compound & space group & system & theory & remark & result \\
\hline
HfTiNi2Si2 & R3m & - & DFT (PBEsol) & - & formation energy per atom -0.8 eV/atom \\
monoclinic Hg1 K2 Te2 (010) & #12 & 14.1 Å thick & HSE06 hybrid DFT & - & electron affinity 2.7 eV \\
A15 Ti3Ir & - & Sb replacing Ti, 1/24 substitution & r2SCAN meta-GGA & - & energy of substitution -0.2 eV \\
trigonal Pb2 S1 Sn1 Te2 & #156 & - & HSE06 hybrid DFT & - & computed largest gap near E_F 0.817 eV; computed occupied-unoccupied gap 0.817 eV \\
monoclinic Mo2 S2 Se1 Te1 & #8 & 2D sheet, thickness 1 layer & r2SCAN meta-GGA & doubtful & ionization energy 5.9 eV \\
MnFe5Pd3Ni3 & Cm & neutral Ni vacancy (site 3 of 3), 36-atom cell, from the pure elements & vdW-DF2 & doubtful: it includes the strain energy of another functional's geometry & E_form 1.0 eV \\
LaY2BiTe2 & C2/m & - & DFT (PBEsol) & - & V/N 30 Å^3/atom \\
orthorhombic Hf1 Se1 Ti2 (110) & #63 & 9.9 Å thick & HSE06 hybrid DFT & - & DOS near E_F (about ±0.2 eV) 0.411 states/eV per atom \\
purple plague (gold dialuminide) & #225 & (311) face, 5.4 Å thick & r2SCAN+SOC & - & surface energy 1.6 J/m² \\
tetragonal Co2 Hf1 Si2 & #139 & Ir replacing Hf, 1/5 substitution & DFT (PBEsol) & - & energy of substitution 3.5 eV \\
monoclinic B1 Ba1 Cu1 Se3 (001) & #12 & 14.1 Å thick & DFT (PBEsol) & - & electron affinity 3.7 eV \\
gadolinium monosilicide (GdSi) & - & film, in (010) orientation,, approximately 8 Å thick, with Zr on the outermost Gd sites & DFT (PBEsol) & - & average nearest-neighbor distance ⟨d_NN⟩ 2.610 angstrom; out-of-plane distance between the outermost atoms 5.937 angstrom; distance from a substituted site to the nearest host atom in the film 2.733 angstrom \\
Fe3Ge & Pm-3m & Ga substituting for Fe, 1 in 24 & PBEsol+DMFT & - & largest lasting magnetic moment of any d shell in the paramagnetic regime 1.756 Bohr magnetons; max. d-shell μ_inst 2.283 Bohr magnetons \\
tetragonal Cs2 I4 Mg1 & #139 & neutral Cs monovacancy, 35-atom cell, chemical potentials of the pure elements & BEEF-vdW & doubtful: it includes the strain energy of another functional's geometry & E_form 4.2 eV \\
monoclinic As1 Nb1 O4 & #4 & - & HSE06 hybrid DFT & - & lattice constant a 5.781 angstrom; b 5.530 angstrom; c-axis length 7.013 angstrom \\
tetragonal Ca1 Co2 P2 (100) & #139 & 7.6 Å thick & r2SCAN+rVV10 & - & E_vac − E_F 4.2 eV \\
monoclinic Cu4 Mg1 Ni2 Sc5 & #8 & - & PET-OMat-S (machine-learned potential) & - & Voigt–Reuss–Hill shear modulus 38.24 GPa; Young's modulus (Voigt–Reuss–Hill average) 100.8 GPa; Γ-point frequency of the computational cell's topmost phonon branch 262.5 1/cm; alloy formation enthalpy from the Immm parent compounds MgSc5Cu6 and MgSc5Ni6 -6.078 meV atom⁻¹; Hill-averaged Poisson ratio 0.317; longitudinal sound velocity v_l (polycrystalline) 5.234 km/s \\
tetragonal Co1 Ga1 Mn1 (110) & #107 & 4.2 Å thick & DFT (PBEsol) & - & E_vac − E_F 4.8 eV \\
monoclinic C1 S5 Y5 (100) & #12 & 11.5 Å thick & HSE06 hybrid DFT & - & E_vac − E_F 3.1 eV \\
δ-Pd2Al3 & #164 & - & WC & - & DOS near E_F (about ±0.4 eV) 0.238 states/eV per atom \\
monoclinic Bi1 Se4 Te1 & #10 & - & r2SCAN+D3(BJ) & - & lattice constant a 6.551 angstrom; b 3.936 angstrom; c-axis length 6.880 angstrom; theoretical density 6.545 g/cm^3; average nearest-neighbor distance ⟨d_NN⟩ 2.815 angstrom; interaxial angle β in the conventional cell 111.1 degrees \\
MgPd14In & P4/mmm & neutral In-on-Pd antisite (site 4 of 5), 32-atom cell, from the pure elements & HSE06 hybrid DFT & doubtful: it includes the strain energy of another functional's geometry & E_form -1.0 eV \\
La2ScAlO6 & P21/c & Ca substituting for Sc, 1 in 4 & r2SCAN meta-GGA & doubtful: the moment doesn't fit the electron count, so bands are partly filled on this k-mesh & computed largest gap near E_F 4.794 eV; computed occupied-unoccupied gap 0.000 eV \\
orthorhombic Ag2 S2 Se1 Sn1 & #36 & - & PET-OMAD-S (machine-learned potential) & - & V/N 25 Å^3/atom \\
cubic Mn1 Nb1 Ru1 Ti1 (110) & #216 & 8.6 Å thick & HISS & doubtful: it includes the strain energy of another functional's geometry & surface energy 3.4 J/m² \\
rhombohedral Bi1 Ga1 Sn1 Te1 & #160 & 2D sheet, thickness 1 layer & DFT-LDA & doubtful: it includes the strain energy of another functional's geometry & formation energy per atom 0.0 eV/atom \\
Ga2Ti2O7 & P21/c & (010) surface, 4.9 Å film & HSEsol & doubtful: it includes the strain energy of another functional's geometry & surface energy 0.8 J/m² \\
SrSc2O4 & Fd-3m & Cd substituting for Sc, 1 in 8 & r2SCAN meta-GGA & - & lattice constant a 9.308 angstrom; average nearest-neighbor distance at the 6-coordinate dopant site 2.296 angstrom; relative change in volume per atom 1.673 % \\
cubic H6 Os1 Sr2 (110) & #225 & 8.0 Å thick & DFT (PBEsol) & - & computed direct gap E_g,dir 1.642 eV \\
Fe4PdNi7 & P-1 & neutral Fe vacancy (next to 3 Fe and 9 Ni), 24-atom cell, from the pure elements & DFT (PBEsol) & - & E_form 1.7 eV \\
Rb2PbZnF6 & Fm-3m & O substituting for F, 1 in 24 & r2SCAN meta-GGA & - & lattice constant a 8.825 angstrom; average distance from the dopant atom to the nearest neighboring atom 2.006 angstrom; relative change in volume per atom -1.394 % \\
tetragonal silver(II) sulphate (AgSO4) & #82 & N replacing O, 1/16 substitution & r2SCAN meta-GGA & - & energy of substitution 3.7 eV \\